DFT results

Q: What does PBEsol give for tetragonal Ti4FeNi [P4/mmm, no. 123]?
A: The elastic constant C33 is 219.2 GPa, the elastic constant C44 is 73.79 GPa, the Poisson's ratio (Hill average) is 0.306, the longitudinal speed of sound in a polycrystal is 6.460 km/s, the transverse speed of sound in a polycrystal is 3.415 km/s and the elastic Debye temperature is 473.1 K.

Q: What does mBEEF give for neutral As on the P site in orthorhombic Ga3PAs2 [C2221, no. 20] (24-atom cell, from the pure elements) (remark: doubtful: it includes the strain energy of another functional's geometry)?
A: The formation energy is 0.11 eV.

Task: estimate the SOGGA result for triclinic Ir6Cu6Al11Ga [P1, no. 1] (close pair) (remark: doubtful: it includes the strain energy of another functional's geometry).
Answer: interaction energy of the pair (negative for attraction) -0.180 eV

Q: What does HSE06 give for the (001) surface plane of monoclinic ordered PbS0.5Te0.5 [C2/m, no. 12] (21.5 Å film)?
A: The electron affinity is 3.39 eV.

Task: estimate the PBEsol result for a substitutional As impurity at the Pt site in A15 Mo3Pt (1 in 8).
Answer: substitution energy -0.02 eV

Q: What does r2SCAN give for RhCu6Ag2 [Imm2]?
A: The density is 9.904 g/cm³, the mean distance to the nearest neighbour is 2.530 Å, the lattice constant a is 3.799 Å, the lattice constant b is 7.861 Å, the lattice constant c is 7.860 Å and the mean distance from Cu to its 12 nearest neighbours is 2.628 Å.

Q: What does r2SCAN+D3(BJ)-ATM give for a substitutional Li impurity at the Na site in orthorhombic NaC [Immm, no. 71] (1 in 16)?
A: The substitution energy is -0.12 eV.

Q: What does SOGGA give for the (101) surface of Ti6CBi2 [I4/mmm] (9.7 Å film)?
A: The work function is 3.94 eV.